CdIn2S4 (Fmm2, No. 42) was studied in TPSS (remark: doubtful: it includes the strain energy of another functional's geometry), where its total energy with respect to the I-4-ordered phase equals 3.035 meV per atom.